DFT results

At the transition-state theory on r2SCAN+rVV10 level, the reaction [C2H3O2]* + Ru(EtCp)2 → EtCp* + [C2H3O2]Ru(EtCp)* (Ru(EtCp)2 = bis(ethylcyclopentadienyl)ruthenium) at a full inhibitor layer of acetic acid (bound by AcOH → C2H3O2* + ½ H2; 5.6 per nm²) on TiN (100), bare (at a gas pressure of 10 Pa, in a 1.78 nm² simulation cell) (remark: not checked against measurements; from a constrained structure, not a true saddle; with estimated vibrations) shows a log10 of the pre-exponential factor for the reaction from the adsorbed state in s⁻¹ at 250 °C of 13.5 and a log10 of the forward rate constant from the adsorbed state (s⁻¹) at 250 °C of -33.3.
According to transition-state theory on r2SCAN+rVV10, the reaction O-H* + MoF6 → O-MoF5* + HF at a full inhibitor layer of ethanol (bound by EtOH + OH* → C2H5O* + H2O; 5.4 per nm²) on a-Al₂O₃ (7.2 OH/nm²) (at a gas pressure of 10 Pa, in a 1.11 nm² simulation cell) (remark: not checked against measurements; from a constrained structure, not a true saddle; one patch of a glass that a learned potential made; the slab has a lower form; with estimated vibrations) has a log10 of the pre-exponential factor for the reaction from the adsorbed state in s⁻¹ at 400 °C of 13.2 and a log10 of the forward rate constant from the adsorbed state (s⁻¹) at 400 °C of 9.3.